C interstitial embedded within the layer of free-standing monolayer InSe / r²SCAN+rVV10 (remark: the same atoms are lower as another defect; not checked against measurements) / formation energy when neutral (from graphite) 4.70 eV
AlMe2(OiPr) adsorbed on 4H-SiC(0001), with one OH on each top Si atom, coverage 1.02 per nm², intact / RPBE-D3//r²SCAN+rVV10 (remark: not checked against measurements; an idealized termination; counts from the monomer, though the vapour can be largely dimers) / binding energy to the surface (negative if bound) -1.12 eV